Computed values

Calculations on a surface Ru atom (bonded to 9 Ru, and to Br of the adsorbate; level with the adsorbate-free surface's top heavy atom; one of 9 alike) beside reacted SiBr4 (split into BrSi (on Ru) and 3 × Br (on Ru)) on clean Ru(0001) surface (adsorbed at an areal density of 0.99/nm²) with r2SCAN+rVV10 (remark: other products may be lower) yield a shortest Ru-Ru bond distance of 2.57 Å, a largest bonded Ru–Ru distance of 2.74 Å and a bond length between surface Ru and adsorbate Br of 2.59 Å.
With DFT-PBEsol, we obtain for antipolar orthorhombic (Pbca) ZrO2 with Gd on 12.5% of the cation sites and compensating vacancies on 3.12% of the O sites (stress-free, one quasi-random Zr28Gd4O62 cell) (remark: not checked against measurements; a more distorted form of the stress-free polar phase is lower) a relative energy (polar Pca2_1 phase = 0) of -12.8 meV per formula unit.
With binary-encounter-Bethe (BEB) theory on Hartree-Fock orbitals with an ωB97M-V threshold, we obtain for gaseous aniline (remark: not checked against measurements) an electron energy at the ionization cross section maximum of 74 eV.
Calculations on the reaction Hf-O-H* + Ti(OMe)4 → Hf-O-Ti(OMe)3* + MeOH (next cycle's ligand exchange; following O-H* + HfCl4 → O-HfCl3* + HCl and then O-HfCl3* + H2O → O-HfCl2(OH)* + HCl and then O-HfCl2(OH)* + H2O → O-HfCl(OH)2* + HCl and then O-HfCl(OH)2* + H2O → O-Hf(OH)3* + HCl; the grafted Hf is bonded to one O and one OH of the surface) on α-cristobalite SiO2(101) with 4.9 single silanols per nm² (1.63 nm² cell) with r2SCAN+rVV10 (remark: this method missed its lab check on barriers) yield a surface reaction barrier from the adsorbed reactant, E_act of 0.87 eV, an energy of the transition state above the separated reactants of -1.32 eV, a barrier for the back reaction of the adsorbed products of 0.70 eV and an overall energy barrier including desorption (largest rise from any state to a later one) of 1.32 eV.
With transition-state theory on optB88-vdW//r2SCAN+rVV10 (no better than guessing on published processes), we obtain for the initial uptake of MoCl5 after the inhibitor p-toluidine (100 Pa; a full layer wherever it stays) on bare Mo(110) versus amorphous Si3N4 with 4.3 NH2 and 4.3 NH per nm² (precursor supplied at 10 Pa) (remark: r2SCAN+rVV10 missed its lab check on sticking probabilities; first steps on ideal surfaces, not a film's selectivity; one patch of a glass that a learned potential made; the slab has a lower form; this approach missed its lab check on selectivity; uptake on Mo(110) may be too high; uptake on Si3N4 may be too high) a log10[uptake rate on Mo(110) / uptake rate on Si3N4] at 250 °C of 0.0, a log10[uptake rate on Mo(110) / uptake rate on Si3N4] at 400 °C of 0.0 and a log10[uptake rate on Mo(110) / uptake rate on Si3N4] at 550 °C of -0.3.
With DFT-r2SCAN, we obtain for substitutional C on an O site with added F near the amorphous Al2O3/amorphous InGaZnO4 interface (distance from interface 2 into the amorphous InGaZnO4: 6.3 Å) (remark: one site in one model; includes a wider rearrangement of the stack; an unsure charge correction; not checked against measurements) an energy change on passivation, atoms exchanged with F2 molecules, Fermi level at midgap of amorphous InGaZnO4 (negative if exothermic) of -5.09 eV and an E_reaction (passivation by HF, −1/2 H2) at EF = E_midgap of a-InGaZnO4, negative for exothermic of -2.27 eV.
Calculations on the band of the symmetric Si-H stretch of SiH3 bonded to Ge (one mode per cell) at the reacting site after the step SiH3CH3(g) → SiH3* + CH3* (at neighbouring atoms of two dimers in one row (bare Ge and bare Ge)) on otherwise hydrogen-saturated 2×1 silicon (001) surface (computational cell 2.4 nm² in area) with rev-vdW-DF2 (remark: not checked against measurements; the product may have lower forms) yield a per-cell infrared absorption intensity for light polarized normal to the surface of 25 km/mol.
Calculations on the aqueous cleavage of the Si-O bond of Si(C(CH3)3)(OH)2-OSiH3 (a cluster model of a low-k film or a silane's monolayer) by OH⁻ (3 further explicit waters, etchant at 1 mol/L, associative path) with LC-ωPBE-D3(BJ)/SMD//B3LYP-D4 (remark: this method missed its lab check) yield a ΔG of the reactant complex vs. separated reactants (25 °C) of -7.5 kJ/mol, a first transition-state free energy referenced to the reactants at infinite separation (silicon–oxygen bond formation, 25 °C) of 72.1 kJ/mol, a G_rel of the intermediate (adduct, 25 °C, separated reactants as reference) of 48.6 kJ/mol, a G(TS2) − G(separated reactants) for the Si–O bond-breaking step at 25 °C of 63.8 kJ/mol and a free energy of the product complex with respect to the isolated reactants at 25 °C of 0.9 kJ/mol.
With G₀W₀@r2SCAN + r2SCAN relaxation energies, we obtain for a substitutional gold impurity at the indium site in indium gallium zinc oxide (ZnInGaO4) (#160) (remark: spin-orbit coupling matters here, and is left out; less sure for a partly filled d or f shell; the host's gap may be too narrow; not converged with the cell's size; not checked against measurements) a (+2/+1) charge transition level above the VBM of 1.47 eV, a (+1/0) charge transition level above the VBM of 1.83 eV and an acceptor ionization energy (0/-1) of 3.09 eV.
Calculations on the reaction In(CH3)3(g) + H* → In(CH3)2* + CH4(g) (exchange with a surface group; the molecule's C atom bonds to the surface group's H atom, and the rest of the molecule stays on the surface) at a surface N atom on H-covered AlN(000-1) (H on three top atoms in four, 1.00 nm² cell) with r2SCAN+rVV10 yield a ΔZPE‡ (transition state minus adsorbed state) of -0.14 eV, a change in the transition-state energy on including ZPE, versus separated reactants of -0.08 eV, a ZPE(adsorbed state before reaction) − ZPE(separated reactants) of 0.06 eV and a ΔZPE of reaction (separated reactants → separated products) of 0.00 eV.
Calculations on the reaction CHCHC* → CHC* + CH* on Ru/Si-terminated CsCl-type RuSi(110) with rev-vdW-DF2 (remark: this method missed its lab check) yield an ETS − EIS, with the adsorbed reactant as initial state of 1.49 eV.
With r2SCAN+rVV10, we obtain for wurtzite-structure GaN with an overall cation-site Sc fraction of 33.3% and the dopants placed only in every other basal plane (zero stress, Ga32Sc16N48 supercell, homogeneous polarization switching via the layered hexagonal phase) (remark: not checked against measurements) a ferroelectric switching barrier of 214.9 meV per formula unit and a ΔE between final and initial polarization states, E_final − E_initial, with dopants kept on their original sites of 0.2 meV per formula unit.